Relaxed structures from a DFT study of interstitial Na at the perfect basal screw dislocation in GaN (P63mc)

They can include metastable forms and reference structures, such as a clean host or a free molecule. Learned potentials proposed many of the starting structures, and made any amorphous part.

The defect in the dipole's cell (Ga288N288Na, charge -1), relaxed in r2SCAN:
577
Lattice="16.6421 -15.5336 1.5917 16.5744 15.5336 -1.592 0 0 12.7345" pbc="T T T"
N 23.269 7.448 -0.719
Ga 10.371 8.055 -0.591
N 21.433 4.876 -0.463
N 12.213 7.431 -0.458
Ga 21.433 8.091 -0.544
N 21.435 10.045 -0.506
Ga 12.217 5.487 -0.417
Ga 17.736 5.507 -0.36
N 17.735 7.457 -0.426
Ga 15.895 8.088 -0.4
N 15.901 10.037 -0.382
Ga 12.217 10.655 -0.445
Ga 17.738 10.679 -0.393
N 15.9 4.862 -0.332
N 17.74 12.629 -0.307
Ga 15.902 13.264 -0.263
N 12.197 2.255 -0.203
N 17.721 2.274 -0.203
Ga 15.89 2.912 -0.184
Ga 17.758 0.329 0.049
N 15.926 -0.32 0.097
N 21.543 -0.32 0.136
Ga 12.229 0.311 0.157
N 3.862 2.272 0.221
Ga 29.762 2.913 0.232
Ga 15.929 -2.271 0.273
N 12.239 -2.923 0.369
Ga 21.493 -2.285 0.409
N 10.421 -0.329 0.362
N 26.072 2.244 0.408
Ga 10.409 -2.273 0.517
N 10.403 -5.498 0.638
Ga 7.606 2.898 0.571
N 7.609 4.844 0.628
Ga 26.061 5.49 0.615
Ga 23.313 -4.885 0.722
Ga 23.384 0.214 0.692
N 23.298 -2.955 0.773
Ga 24.204 8.089 0.849
Ga 6.699 -4.85 0.92
Ga 24.254 2.896 0.894
N 24.228 4.854 0.918
N 27.03 -5.54 1.008
N 6.688 -2.894 0.956
Ga 9.441 5.476 0.979
N 9.432 7.422 0.984
Ga 20.501 5.506 1.127
N 20.497 7.46 1.058
Ga 13.132 8.079 1.142
Ga 20.503 10.68 1.103
Ga 4.853 -2.273 1.174
Ga 27.042 -2.29 1.164
N 9.389 2.24 1.24
N 13.139 4.852 1.196
N 18.659 4.873 1.235
Ga 14.973 5.5 1.246
N 14.973 7.448 1.191
Ga 18.659 8.093 1.159
N 13.141 10.025 1.152
N 18.664 10.044 1.187
Ga 14.975 10.672 1.214
N 28.88 -2.936 1.267
Ga 6.642 0.348 1.321
N 20.467 2.271 1.276
N 14.983 12.62 1.314
Ga 18.661 13.267 1.292
N 27.138 -0.354 1.448
N 4.838 -0.322 1.4
N 14.954 2.266 1.418
Ga 13.124 2.906 1.378
Ga 18.646 2.92 1.364
N 32.557 -0.321 1.51
Ga 1.161 0.328 1.509
Ga 28.912 0.315 1.524
Ga 20.514 0.335 1.632
N 18.683 -0.317 1.662
Ga 14.977 0.317 1.661
N 15.024 -13.262 1.753
Ga 18.681 -12.613 1.767
N 13.158 -0.329 1.759
N 28.847 2.268 1.821
N 18.697 -10.664 1.921
Ga 15.018 -10.032 1.929
N 14.999 -2.916 1.877
Ga 13.164 -2.278 1.933
Ga 18.692 -2.271 1.879
Ga 9.44 0.313 1.948
Ga 4.794 2.925 1.853
N 13.186 -10.671 1.995
Ga 20.533 -10.025 2.01
N 15.01 -8.082 1.991
Ga 18.695 -7.442 2.011
N 18.696 -5.494 1.991
Ga 15.007 -4.864 1.979
N 20.523 -2.906 1.996
N 6.588 2.237 2.036
Ga 27.009 2.904 1.981
N 20.532 -8.081 2.106
Ga 13.169 -7.451 2.055
N 13.169 -5.502 2.062
Ga 20.539 -4.857 2.073
N 9.467 -8.086 2.221
Ga 9.472 -4.857 2.242
N 9.46 -2.907 2.151
N 27.003 4.858 2.174
Ga 6.662 5.485 2.212
Ga 24.238 -7.464 2.339
N 24.25 -5.518 2.337
N 24.345 -0.378 2.322
Ga 24.266 -2.309 2.372
N 7.634 -5.489 2.489
Ga 7.638 -2.259 2.537
Ga 23.269 5.504 2.505
N 23.265 7.458 2.456
Ga 26.09 -4.884 2.578
N 23.191 2.206 2.606
N 10.383 4.84 2.608
Ga 10.363 8.073 2.591
Ga 21.428 8.097 2.633
N 26.091 -2.944 2.708
N 21.426 4.877 2.718
N 12.205 7.44 2.726
N 21.435 10.049 2.675
Ga 12.207 10.664 2.738
N 3.923 -2.902 2.766
N 7.686 -0.316 2.756
Ga 10.372 2.899 2.83
Ga 21.399 2.92 2.829
N 15.891 4.865 2.848
Ga 12.214 5.492 2.767
Ga 17.727 5.51 2.817
N 17.731 7.46 2.755
Ga 15.892 8.091 2.783
N 15.9 10.039 2.801
Ga 17.736 10.68 2.789
Ga 29.784 -2.276 2.886
N 17.738 12.63 2.875
Ga 15.898 13.265 2.92
Ga 3.906 0.339 3.044
Ga 26.081 0.3 2.989
N 12.197 2.255 2.982
N 17.696 2.275 2.968
Ga 15.871 2.916 2.994
N 2.087 -0.317 3.073
N 29.82 -0.33 3.098
Ga 31.63 0.322 3.124
Ga 17.698 0.327 3.201
N 17.768 -13.259 3.342
N 15.882 -0.326 3.265
N 21.419 -0.324 3.3
Ga 12.23 0.311 3.34
Ga 15.935 -12.619 3.359
N 3.864 2.273 3.406
Ga 29.755 2.911 3.421
N 15.941 -10.669 3.511
Ga 17.775 -10.027 3.519
N 17.751 -2.916 3.47
Ga 15.918 -2.274 3.452
N 10.422 -0.328 3.546
N 21.462 -10.66 3.605
Ga 12.258 -10.035 3.609
N 17.771 -8.08 3.596
Ga 15.93 -7.447 3.584
N 15.928 -5.498 3.575
Ga 17.768 -4.862 3.569
N 12.24 -2.922 3.553
Ga 21.453 -2.28 3.599
Ga 23.212 0.365 3.573
N 26.011 2.255 3.556
N 12.242 -8.083 3.655
Ga 21.465 -7.45 3.713
N 21.467 -5.505 3.684
Ga 12.243 -4.868 3.659
Ga 10.41 -2.272 3.701
Ga 10.401 -7.447 3.797
N 10.403 -5.495 3.821
Ga 7.607 2.899 3.755
N 7.61 4.846 3.812
Ga 26.058 5.504 3.791
N 23.301 -8.099 3.908
Ga 23.303 -4.86 3.901
N 23.277 -2.914 3.929
Ga 24.201 8.092 4.031
Ga 6.7 -4.847 4.103
N 6.689 -2.892 4.139
Ga 24.208 2.952 4.051
N 24.22 4.892 4.076
N 27.014 -5.514 4.187
Ga 9.439 5.483 4.161
N 9.426 7.432 4.163
N 20.492 7.473 4.236
Ga 27.016 -2.271 4.345
Ga 20.481 5.526 4.301
Ga 13.13 8.085 4.325
Ga 18.653 8.099 4.34
N 13.138 10.031 4.331
Ga 20.502 10.681 4.285
N 28.853 -2.923 4.447
Ga 4.855 -2.272 4.358
N 9.39 2.24 4.424
N 20.414 2.281 4.446
N 13.139 4.853 4.379
N 18.643 4.881 4.413
Ga 14.972 5.502 4.431
N 14.971 7.451 4.374
N 18.662 10.048 4.37
Ga 14.972 10.676 4.395
Ga 6.645 0.348 4.505
Ga 18.604 2.931 4.539
N 14.975 12.624 4.493
Ga 18.66 13.268 4.473
N 4.841 -0.321 4.584
N 27.036 -0.329 4.568
N 14.956 2.267 4.607
Ga 13.125 2.907 4.564
N 32.553 -0.32 4.693
Ga 1.157 0.329 4.692
Ga 28.846 0.314 4.687
N 18.558 -0.333 4.811
Ga 20.35 0.334 4.753
N 15.017 -13.262 4.94
N 13.157 -0.328 4.946
Ga 14.976 0.317 4.851
Ga 18.684 -12.612 4.955
N 28.808 2.267 4.996
Ga 4.796 2.926 5.037
N 18.699 -10.662 5.108
Ga 15.017 -10.033 5.116
N 14.998 -2.915 5.064
Ga 13.164 -2.276 5.118
Ga 18.669 -2.277 5.056
Ga 9.443 0.313 5.133
N 13.184 -10.672 5.182
Ga 20.535 -10.02 5.196
N 15.009 -8.083 5.177
Ga 13.167 -7.451 5.241
Ga 18.691 -7.445 5.196
N 13.168 -5.501 5.247
N 18.686 -5.501 5.175
Ga 15.006 -4.864 5.164
N 20.496 -2.937 5.166
N 6.59 2.238 5.22
Ga 26.967 2.899 5.151
N 20.533 -8.074 5.294
Ga 20.529 -4.87 5.254
N 9.461 -2.906 5.335
N 24.284 -0.311 5.265
N 9.467 -8.077 5.402
Ga 9.472 -4.856 5.426
N 26.987 4.853 5.35
Ga 6.662 5.489 5.394
Ga 24.233 -7.443 5.524
N 24.237 -5.489 5.52
Ga 24.23 -2.237 5.538
N 23.261 7.464 5.638
N 7.634 -5.487 5.671
Ga 7.639 -2.259 5.721
N 23.152 2.384 5.665
Ga 23.257 5.51 5.684
Ga 26.076 -4.855 5.764
N 10.383 4.842 5.789
Ga 10.365 8.074 5.767
Ga 21.424 8.099 5.817
N 3.922 -2.9 5.949
N 26.059 -2.908 5.89
N 7.688 -0.316 5.94
N 21.399 4.921 5.895
N 12.206 7.439 5.908
N 17.732 7.463 5.941
N 21.432 10.051 5.859
Ga 12.206 10.671 5.919
Ga 10.373 2.901 6.014
Ga 21.344 2.98 5.979
N 15.892 4.865 6.033
Ga 12.215 5.492 5.951
Ga 17.727 5.514 6.006
Ga 15.892 8.092 5.966
N 15.9 10.041 5.981
Ga 17.736 10.682 5.972
Ga 29.775 -2.27 6.063
N 17.737 12.632 6.056
Ga 15.898 13.267 6.097
Ga 3.906 0.339 6.226
Ga 25.997 0.32 6.155
N 12.199 2.256 6.168
N 17.702 2.276 6.167
Ga 15.875 2.915 6.185
N 21.187 -0.369 6.316
N 2.087 -0.317 6.254
N 29.789 -0.323 6.253
Ga 31.609 0.322 6.296
Ga 22.944 0.494 6.32
Ga 17.7 0.325 6.406
N 17.765 -13.258 6.526
Ga 15.931 -12.619 6.544
N 15.882 -0.324 6.463
Ga 12.234 0.311 6.528
Ga 15.916 -2.272 6.641
N 3.864 2.273 6.588
Ga 29.734 2.908 6.596
N 15.939 -10.669 6.696
Ga 17.774 -10.027 6.705
N 12.242 -2.92 6.739
N 17.751 -2.91 6.664
N 10.425 -0.328 6.732
N 25.968 2.259 6.734
N 21.464 -10.659 6.788
Ga 12.247 -10.039 6.791
N 12.238 -8.085 6.839
N 17.769 -8.079 6.783
Ga 15.929 -7.446 6.769
N 15.927 -5.497 6.761
Ga 12.243 -4.868 6.844
Ga 17.767 -4.858 6.756
Ga 21.429 -2.264 6.753
Ga 21.469 -7.434 6.9
N 21.474 -5.483 6.872
Ga 10.41 -2.272 6.886
Ga 7.607 2.899 6.937
Ga 10.399 -7.445 6.982
N 10.403 -5.494 7.005
N 7.61 4.846 6.993
Ga 26.046 5.499 6.973
N 23.3 -8.095 7.087
Ga 23.309 -4.806 7.091
N 23.287 -2.835 7.134
Ga 24.167 2.948 7.217
Ga 24.198 8.086 7.218
Ga 6.699 -4.848 7.288
N 6.689 -2.893 7.323
N 24.207 4.897 7.251
Ga 9.439 5.482 7.342
N 9.428 7.43 7.343
N 27.017 -5.517 7.353
N 20.493 7.481 7.426
Ga 4.854 -2.272 7.542
Ga 27.008 -2.259 7.533
Ga 20.484 5.536 7.5
Ga 13.133 8.081 7.506
Ga 18.654 8.102 7.527
N 13.142 10.027 7.508
Ga 20.502 10.68 7.471
N 28.854 -2.917 7.626
N 9.39 2.24 7.607
N 20.456 2.292 7.637
N 13.143 4.851 7.562
N 18.649 4.881 7.6
Ga 14.976 5.5 7.617
N 14.974 7.449 7.558
N 18.66 10.05 7.554
Ga 14.975 10.675 7.577
N 27.013 -0.315 7.727
Ga 6.644 0.348 7.688
Ga 18.632 2.928 7.732
N 14.984 12.623 7.674
Ga 18.659 13.267 7.656
N 4.841 -0.322 7.767
N 14.961 2.267 7.798
Ga 13.129 2.906 7.75
N 32.548 -0.318 7.86
Ga 1.155 0.329 7.869
Ga 20.419 0.33 7.941
Ga 28.831 0.315 7.854
N 18.604 -0.319 8.02
Ga 14.985 0.318 8.048
N 15.001 -13.261 8.118
Ga 18.684 -12.611 8.137
N 13.164 -0.327 8.136
Ga 18.679 -2.266 8.245
N 28.797 2.267 8.175
Ga 4.795 2.925 8.219
N 18.699 -10.662 8.291
Ga 15.01 -10.034 8.298
N 15.001 -2.913 8.254
Ga 13.165 -2.276 8.305
Ga 9.442 0.313 8.317
Ga 26.948 2.888 8.338
N 13.176 -10.675 8.361
Ga 20.535 -10.019 8.377
N 15.006 -8.083 8.361
Ga 13.164 -7.452 8.425
Ga 18.694 -7.438 8.379
N 13.168 -5.502 8.431
N 18.693 -5.491 8.359
Ga 15.006 -4.862 8.35
Ga 20.535 -4.849 8.443
N 20.512 -2.904 8.361
N 6.589 2.238 8.402
N 20.533 -8.074 8.473
N 9.46 -2.907 8.519
Ga 23.146 0.522 8.544
N 26.979 4.848 8.53
N 9.465 -8.079 8.585
Ga 9.47 -4.858 8.61
Ga 6.662 5.487 8.575
Ga 24.234 -7.443 8.701
N 24.244 -5.491 8.695
Ga 24.307 -2.272 8.835
N 23.267 7.45 8.828
N 7.632 -5.49 8.856
Ga 26.099 -4.888 8.949
Ga 7.638 -2.259 8.905
N 23.238 2.435 8.945
Ga 23.274 5.486 8.884
N 10.385 4.84 8.972
Ga 10.372 8.054 8.952
Ga 21.432 8.093 9.007
N 21.434 10.048 9.044
N 26.131 -2.969 9.088
N 3.921 -2.901 9.133
N 7.688 -0.316 9.124
N 21.413 4.91 9.082
Ga 12.219 5.487 9.134
N 12.215 7.431 9.091
N 17.735 7.46 9.126
Ga 12.221 10.657 9.103
Ga 29.784 -2.272 9.241
N 24.5 -0.476 9.232
Ga 10.373 2.899 9.196
Ga 21.4 2.962 9.183
N 15.899 4.863 9.218
Ga 17.735 5.51 9.194
Ga 15.895 8.089 9.151
N 15.9 10.038 9.165
Ga 17.736 10.681 9.158
N 17.738 12.631 9.241
Ga 15.899 13.265 9.282
N 2.083 -0.317 9.434
N 29.804 -0.322 9.417
Ga 3.904 0.338 9.408
N 12.199 2.255 9.352
N 17.723 2.279 9.359
Ga 15.889 2.914 9.372
N 21.418 -0.288 9.541
Ga 26.138 0.296 9.477
Ga 31.62 0.323 9.468
Ga 17.739 0.332 9.606
N 17.761 -13.259 9.705
Ga 15.927 -12.618 9.72
N 15.914 -0.319 9.657
Ga 12.234 0.311 9.714
Ga 15.925 -2.27 9.828
N 3.862 2.272 9.77
Ga 29.739 2.91 9.77
N 15.938 -10.668 9.876
Ga 17.773 -10.025 9.887
N 15.932 -5.495 9.944
Ga 17.772 -4.852 9.941
N 12.241 -2.921 9.924
N 17.761 -2.902 9.854
Ga 21.49 -2.237 9.929
N 10.425 -0.329 9.916
N 21.462 -10.66 9.97
Ga 12.238 -10.043 9.972
N 12.236 -8.088 10.022
N 17.771 -8.076 9.965
Ga 15.93 -7.444 9.951
Ga 12.242 -4.868 10.027
N 26.042 2.256 9.964
Ga 21.464 -7.443 10.082
N 21.466 -5.498 10.054
Ga 10.41 -2.273 10.07
Ga 7.605 2.898 10.12
Ga 10.397 -7.449 10.165
N 10.402 -5.496 10.189
N 7.609 4.845 10.177
Ga 26.055 5.491 10.165
N 23.3 -8.098 10.267
Ga 23.308 -4.859 10.283
N 23.288 -2.929 10.354
Ga 24.202 8.081 10.402
N 27.035 -5.545 10.542
Ga 6.699 -4.85 10.472
N 6.688 -2.894 10.507
Ga 24.235 2.908 10.487
N 24.226 4.875 10.466
Ga 9.442 5.474 10.528
N 9.435 7.42 10.532
N 20.498 7.468 10.613
Ga 4.853 -2.273 10.725
Ga 27.055 -2.29 10.723
N 13.144 4.849 10.747
Ga 20.502 5.518 10.69
N 14.977 7.446 10.742
Ga 13.135 8.075 10.692
Ga 18.659 8.096 10.711
N 13.146 10.02 10.699
N 18.662 10.046 10.738
Ga 20.503 10.678 10.655
N 28.894 -2.936 10.814
N 9.388 2.24 10.789
N 20.489 2.289 10.833
N 18.662 4.876 10.787
Ga 14.978 5.498 10.8
Ga 14.978 10.671 10.764
Ga 18.659 13.266 10.841
Ga 6.642 0.347 10.872
Na 23.17 0.281 10.936
Ga 13.131 2.904 10.932
Ga 18.658 2.925 10.923
N 14.992 12.619 10.863
N 27.164 -0.354 10.976
N 4.838 -0.322 10.95
N 32.548 -0.318 11.044
N 14.963 2.267 10.978
Ga 1.155 0.328 11.052
Ga 20.511 0.349 11.139
Ga 28.927 0.317 11.06
N 18.695 -0.312 11.219
Ga 14.992 0.319 11.23
N 15.006 -13.261 11.297
Ga 18.681 -12.613 11.318
N 13.169 -0.327 11.318
N 15.002 -2.913 11.436
Ga 18.702 -2.266 11.431
N 28.846 2.268 11.37
Ga 4.794 2.923 11.402
N 13.176 -10.673 11.541
N 18.697 -10.664 11.472
Ga 15.011 -10.033 11.478
N 15.007 -8.082 11.543
N 18.7 -5.485 11.542
Ga 15.007 -4.862 11.533
N 20.537 -2.882 11.543
Ga 13.167 -2.277 11.488
Ga 9.439 0.312 11.498
Ga 27.005 2.897 11.536
Ga 20.533 -10.024 11.56
Ga 13.166 -7.453 11.606
Ga 18.697 -7.436 11.562
N 13.17 -5.502 11.613
Ga 20.544 -4.84 11.621
N 6.588 2.237 11.586
N 20.532 -8.08 11.657
N 9.459 -2.908 11.702
N 26.998 4.854 11.724
N 9.468 -8.085 11.771
Ga 9.47 -4.859 11.794
Ga 6.661 5.482 11.761
Ga 24.24 -7.467 11.886
N 24.257 -5.524 11.884
N 7.632 -5.493 12.04
Ga 24.335 -2.323 11.977
Ga 26.111 -4.915 12.129
Ga 7.637 -2.26 12.088
Ga 23.28 5.486 12.071
N 23.251 2.25 12.169
N 10.384 4.838 12.158
N 26.154 -3.001 12.263
N 3.921 -2.902 12.317
N 24.595 -0.513 12.27
N 7.685 -0.317 12.307
Ga 29.795 -2.279 12.436
Ga 10.371 2.897 12.379
Ga 21.454 2.908 12.388
N 2.082 -0.317 12.619
N 29.835 -0.331 12.64
Ga 3.903 0.338 12.593
Ga 26.213 0.273 12.607
Ga 31.642 0.322 12.669
N 17.763 -13.26 12.888
Ga 15.929 -12.619 12.902
N 17.765 -2.904 13.029
N 15.938 -10.668 13.057
Ga 17.773 -10.026 13.068
N 17.772 -8.077 13.146
Ga 15.932 -7.445 13.133
N 15.934 -5.495 13.126
Ga 17.773 -4.854 13.123
N 21.461 -10.663 13.154
Ga 12.253 -10.038 13.159
N 12.241 -8.085 13.207
N 21.466 -5.501 13.235
Ga 12.242 -4.87 13.209
Ga 10.4 -7.451 13.349
Ga 21.463 -7.448 13.263
N 23.3 -8.103 13.455
